r²SCAN run on β-Si3N4 (#176), +2.25% shear, axes [0001] and [1-100] finished: static εr = 7.7 [observed: unstrained Si3N4 (β, P63/m): static permittivity 7.9 (ceramic, 298 K)]
BEEF-vdW run on PdMg2 (#139) finished: volume = 18.4 A^3/atom
PBEsol on HSE06 bands+SOC run on SnMgP2 (#122) finished: directionally averaged electron mobility at 300 K = 1288 cm2/V·s, in-plane (basal) electron mobility at 300 K = 1325 cm2/V·s, c-axis electron mobility at 300 K = 1212 cm2/V·s, hole mobility at 300 K averaged over x, y and z = 113.1 cm2/V·s, 300 K ab-plane hole mobility μh = 103.0 cm2/V·s, μh,c (300 K) = 133.2 cm2/V·s
HSE run on Ag2LaMg2 (#139) finished: formation energy per atom = -0.24 eV atom⁻¹
MACE-MPA-0 (machine-learned potential) run on Ag2SI4 (#87) (remark: doubtful: it relaxed to a cell whose proportions differ from the given one's by over 8%) finished: volume = 38.5 A^3/atom
r²SCAN run on Bi2TeO6 (#68) finished: formation energy per atom = -1.16 eV atom⁻¹
r²SCAN run on In2Ga3N5 (I-4m2) finished: volume = 12.9 A^3/atom
r²SCAN run on SnAg2BaS4 (#23) finished: formation energy per atom = -0.95 eV atom⁻¹
DD-PBE0 run on AlSiP (P3m1), -4.5% uniaxial strain along [0001], other dimensions held finished: calculated VBM–CBM gap = 1.18 eV
vdW-DF3-opt1 run on Au2Pt2Mo (#164) finished: average DOS within approximately ±0.2 eV of the Fermi level = 0.867 states/eV per atom
HSE03 run on Al4NAs3 (#25) finished: average DOS within approximately ±0.2 eV of the Fermi level = 0.018 states/eV per atom
DFT-LDA run on AgPtZn2 (#123) (remark: doubtful: it includes the strain energy of another functional's geometry) finished: formation energy per atom = -0.29 eV atom⁻¹
GGA-PBEsol run on Ru3As2 (P-3m1) finished: volume = 15.0 A^3/atom
PET-MAD-S 1.6 (machine-learned potential) run on Al2Ti6C (#123) finished: VRH shear modulus G = 69.52 GPa, Hill-averaged Young's modulus = 176.2 GPa, C11 = 228.2 GPa, C12 = 87.75 GPa, C13 = 89.63 GPa, C33 = 161.1 GPa
DFT-LDA run on LiAlC (F-43m) finished: electron effective mass = 0.27 m0
PBEsol+SOC run on ZnMnIn2F6 (#225), -2% equibiaxial strain in (110) finished: highest spin moment of any atom = 4.532 μ_B, largest absolute orbital contribution to an atom's magnetic moment = 0.000 μ_B
HSE run on AgCd2GaTe4 (Pmn21) finished: calculated min. direct gap = 1.422 eV, hole effective mass (harmonic mean over directions) = 0.269 m0
HSE run on Ga2Pd2Lu (#139) finished: calculated VBM–CBM gap = 0.00 eV
MS1 run on Ga2Cu2Se3S (#5), at 4 GPa finished: volume = 20.0 A^3/atom
GGA-PBEsol run on PtTiSr (#129) (remark: without LO-TO splitting) finished: maximum zone-center phonon frequency (no LO-TO splitting) = 277 1/cm
r²SCAN run on CsCl-type RbI (Pm-3m) finished: crystallographic density Dx = 4.048 g/cm^3, average nearest-neighbour interatomic distance = 3.839 angstrom, lattice parameter a = 4.433 angstrom, minimum pair distance r_min around Rb sites = 3.839 angstrom [observed: RbI (NaCl type, Fm-3m): density 3.55 g/cm³]
GGA-PBEsol run on Hg3MgS2Te2 (#160), -1% equibiaxial strain in (0001) finished: calculated VBM–CBM gap = 0.00 eV
r²SCAN+D3(BJ) run on Sb4Se3 (R-3m), at 3 GPa finished: lowest optical phonon frequency at Γ (imaginary shown as negative) = 37.77 1/cm
r²SCAN run on Ba2H2BrCl3 (#6) finished: static εr = 8.1
r²SCAN run on CdSO4 (#63) finished: bulk modulus B = 63 GPa
DFT-LDA run on Al2Ga3N4As (#8) finished: average DOS within approximately ±0.2 eV of the Fermi level = 0.041 states/eV per atom
HSE run on InB3Sb2As2 (#38), biaxially strained by -4.5% in the (001) plane, cell otherwise fixed finished: calculated VBM–CBM gap = 0.00 eV
HSE run on TaGe2 (#180), +0.75% shear, axes [0001] and [1-100] (remark: without LO-TO splitting) finished: maximum zone-center phonon frequency (no LO-TO splitting) = 256 1/cm
HSE run on Ta2ZrSi2 (#127) finished: bulk modulus B = 198 GPa
SOGGA run on PbRaSe2 (#166) finished: lowest optical phonon frequency at Γ (imaginary shown as negative) = 42.54 1/cm
r²SCAN run on CuFr5O2S (#123) finished: lowest optical phonon frequency at Γ (imaginary shown as negative) = 17.13 1/cm
GGA-PBEsol run on Zn2PtNiSr4N2 (#139) finished: formation energy per atom = -0.44 eV atom⁻¹